Simulation summary

Formula	Symmetry	System	Method	Remark	Result
cubic LiAg2Ga	#225	tin on the gallium site, 1/8 substitution	vdW-DF	-	DOS within ~0.4 eV of EF 0.266 states/eV per atom
trigonal ZnAl2	#164	cadmium on the aluminum site (next to 12 Al), 1/16 substitution	PBE+D3	-	DOS within ~0.4 eV of EF 0.372 states/eV per atom
tetragonal YLuB4C4	#83	neutral yttrium antisite on the lutetium site, 40-atom supercell	DFT-r2SCAN	-	DOS within ~0.4 eV of EF 0.160 states/eV per atom
fluorite-type nickel disilicide	-	neutral silicon vacancy, 24-atom supercell	DFT-PBE	-	DOS within ~0.4 eV of EF 0.297 states/eV per atom
hexagonal silicon carbide	#194	neutral silicon vacancy, 48-atom supercell	GFN1-xTB (tight binding)	-	DOS within ~0.4 eV of EF 0.303 states/eV per atom
cubic Al4AsP3	#221	-	DFT-PBEsol	-	DOS within ~0.4 eV of EF 0.328 states/eV per atom; highest Γ-point phonon frequency of the simulation cell 301.4 cm^-1; mixing energy relative to AlAs and AlP in the Fm-3m structure 14.59 meV/atom
trigonal TaSi4C5	#156	neutral carbon vacancy (site 1 of 5), 40-atom supercell	GFN1-xTB (tight binding)	-	DOS within ~0.4 eV of EF 0.197 states/eV per atom
cubic manganese disulfide	#205	neutral sulfur vacancy, 24-atom supercell	SCAN	-	DOS within ~0.4 eV of EF 0.402 states/eV per atom; spin polarisation in the vicinity of the Fermi level -59.08 %; total spin moment per cell 14.08 Bohr magnetons; max. atomic spin moment ms 2.819 Bohr magnetons
trigonal Pt2Al3	#164	gallium on the aluminum site (11-fold site), 1/18 substitution	DFT-PBE	-	DOS within ~0.4 eV of EF 0.192 states/eV per atom
cubic Cs2TaCl6	#225	bismuth on the tantalum site, 1/4 substitution	DFT-r2SCAN	doubtful: the average over energy may be far from the value at the Fermi level itself, and can even change the other way	DOS within ~0.4 eV of EF 0.323 states/eV per atom
C15 ZrV2	-	neutral vanadium antisite on the zirconium site, 24-atom supercell	DFT-r2SCAN	-	DOS within ~0.4 eV of EF 1.839 states/eV per atom
orthorhombic HfTiV2O8	#35	neutral titanium antisite on the vanadium site (site 1 of 2), 24-atom supercell	DFT-r2SCAN	-	DOS within ~0.4 eV of EF 0.257 states/eV per atom; spin polarisation in the vicinity of the Fermi level 99.79 %; total spin moment per cell 3 Bohr magnetons; max. atomic spin moment ms 1.106 Bohr magnetons
face-centered cubic silver	-	-	vdW-DF-cx	doubtful	DOS within ~0.4 eV of EF 0.283 states/eV per atom
orthorhombic K2Ag8Te3Se3	#25	rubidium on the potassium site (19-fold site), 1/4 substitution	DFT-PBEsol	-	DOS within ~0.4 eV of EF 0.345 states/eV per atom
rhombohedral Mg5Au	#155	platinum on the gold site, 1/4 substitution	WC	doubtful	DOS within ~0.4 eV of EF 0.348 states/eV per atom
rhombohedral SnGe7	#160	-	DFT-PBE	-	DOS within ~0.4 eV of EF 0.069 states/eV per atom
trigonal SiMoN2	#156	neutral molybdenum vacancy, 36-atom supercell	DFT-PBE	-	DOS within ~0.4 eV of EF 0.232 states/eV per atom
Hf8C5	R-3m	-	DFT-PBEsol	doubtful: the average over energy may be far from the value at the Fermi level itself, and can even change the other way	DOS within ~0.4 eV of EF 0.391 states/eV per atom
monoclinic GeSn4	#12	arsenic on the tin site (site 3 of 4), 1/24 substitution	DFT-PBE	-	DOS within ~0.4 eV of EF 0.151 states/eV per atom
trigonal Ta3Nb5N8	#156	oxygen on the nitrogen site (site 1 of 8), 12.5% O-doped	optB88-vdW	-	DOS within ~0.4 eV of EF 0.202 states/eV per atom
trigonal Ti2S3Se	#156	neutral sulfur vacancy (site 1 of 3), 24-atom supercell	PBE+D3(BJ)	doubtful	DOS within ~0.4 eV of EF 0.464 states/eV per atom
monoclinic Pt2SSe2Te	#6	-	PBE+D3(BJ)	-	DOS within ~0.4 eV of EF 0.293 states/eV per atom
hexagonal TaMoSe4	#187	antimony on the tantalum site, 1/4 substitution	LAK	-	DOS within ~0.4 eV of EF 0.201 states/eV per atom
AlAg	P4/mmm	-	DFT-r2SCAN	-	DOS within ~0.4 eV of EF 0.336 states/eV per atom
rock-salt TiN	Fm-3m	neutral N vacancy, 32-atom cell	DFT-PBEsol	doubtful: the k-mesh, or the interpolation on it, may be too coarse	DOS within ~0.4 eV of EF 0.408 states/eV per atom
monoclinic molybdenum diarsenide	#12	-	WC	-	DOS within ~0.4 eV of EF 0.391 states/eV per atom
rhombohedral Hf3NbC4	#166	-	DFT-r2SCAN	-	DOS within ~0.4 eV of EF 0.210 states/eV per atom
rhombohedral Cu2SnMoS6	#146	neutral molybdenum antisite on the copper site (3-fold site), 30-atom supercell	DFT-PBE	-	DOS within ~0.4 eV of EF 0.449 states/eV per atom
FeNiB2	Pmn21	C substituting for B (next to 2 B, 3 Fe and 4 Ni), 1 in 16	r2SCAN+rVV10	-	DOS within ~0.4 eV of EF 0.473 states/eV per atom; spin polarisation in the vicinity of the Fermi level -13.01 %; total spin moment per cell 11.96 Bohr magnetons; max. atomic spin moment ms 1.643 Bohr magnetons
TiMoS2Se2	P3m1	neutral Se-on-S antisite (next to 3 Mo), 24-atom cell	RPBE	-	DOS within ~0.4 eV of EF 0.307 states/eV per atom
trigonal Si3Ge2Sn	#156	neutral silicon antisite on the tin site, 24-atom supercell	DFT-r2SCAN	-	DOS within ~0.4 eV of EF 0.047 states/eV per atom
Ge2SiC	P3m1	P substituting for Si, 1 in 9	GFN1-xTB (tight binding)	-	DOS within ~0.4 eV of EF 0.154 states/eV per atom